Calculated properties

formula, symmetry, case, method, remark, result
reaction Rh(acac)* → Rh(CH3C(O)CHC(CH2)O)* + H* on Rh(211), -, acac: acetylacetonate, r2SCAN+rVV10//rev-vdW-DF2, the same calculation in rev-vdW-DF2 missed its lab check; the slab's lower magnetic state isn't used, forward activation barrier from the adsorbed reactant 0.42 eV
a-InGaZnO4 cooled at a rate of 3 × 10¹² K/s, -, "In atom (bonded to 5 O; to 6 O without the defect; 2.47 Å from the defect) at an O vacancy (charge +2; the missing O was bonded to 1 In and 2 Ga; nearest metals Ga at 2.2 Å, In at 2.5 Å, Ga at 2.7 Å, Ga at 3.2 Å and In at 3.7 Å)", HSE06 on r2SCAN geometries, "such values missed their lab check, which had only other elements; a learned potential made the glass; includes a lasting rearrangement of the glass", C_Q(¹¹⁵In) 197 MHz
V3GeN, "Cmcm, orthorhombic", "after r2SCAN structural relaxation, unit cell with a < c < b", LAK, "a lower, magnetic state may exist", average Fermi velocity 3.04 ×10⁵ m/s
isolated Co⁰–Tc⁰ atom pair, -, "lowest-lying state found, measured from the free-atom dissociation limit", scalar-relativistic Hartree-Fock, not checked against measurements, two-body interaction energy at 0.6 Å separation 1006.5 eV; two-body interaction energy at 0.7 Å separation 539.9 eV; two-body interaction energy at 0.8 Å separation 303.5 eV; two-body interaction energy at 0.9 Å separation 178.8 eV; two-body interaction energy at 1 Å separation 109.4 eV; two-body interaction energy at 1.1 Å separation 68.26 eV
non-crystalline Zr2Al2O7, -, "reaction Al-O + H2O → Al-OH + H-O of one molecule with one Al-O bond, for cleavage of one typical 2.08 Å bond between the Al under attack (bound to 5 O) and the departing O (bound to 2 Al and 2 Zr, at 91°, 94° and 109° to that bond)", r2SCAN+rVV10, not checked against measurements; a learned potential made the glass; other bonds change too; the search is unsure in glasses with a metal, E(pre-reaction complex) − E(empty glass) − E(free molecule) 0.85 eV
Mo(110) with 5.4 Cl/nm² on the terrace, -, "etch step *MoO2Cl + *Cl → MoO2Cl2(g) (the Mo is an adatom, and takes Cl from the terrace), 1.12 nm² surface cell", r2SCAN+rVV10, not checked against measurements, "Ea from the initial state of the path 0.13 eV; activation energy of the reverse reaction, measured from the adsorbed products 0.17 eV; highest overall barrier between any state and a later state, with the desorption step counted 5.00 eV"
SiCl3N(CH3)2 adsorbed on Mo/Si-terminated tetragonal MoSi2(110), -, -, rev-vdW-DF2, this method missed its lab check on binding energies, harmonic Gibbs free energy of adsorption at 10 Pa and 200 °C -0.29 eV; harmonic Gibbs free energy of adsorption at 10 Pa and 300 °C 0.00 eV; harmonic Gibbs free energy of adsorption at 10 Pa and 400 °C 0.28 eV
initially bare MgO(100) surface at HF coverage of 5.7 nm⁻², -, 1.41 nm² surface cell, r2SCAN+rVV10, "a rebuilt layer, which a real surface needn't reach", pre-modification mean Bader charge of surface O that becomes bonded to 1 added H -1.74 e; mean atoms-in-molecules (AIM) Bader charge after the modification for surface O having 1 added H in its coordination shell -1.48 e; starting mean length of the surviving O–Mg back bonds at surface O to which 1 added H will be bonded 2.106 Å; average backbond length to Mg after the modification for surface O bound to 1 of the added H (intact backbonds only) 2.049 Å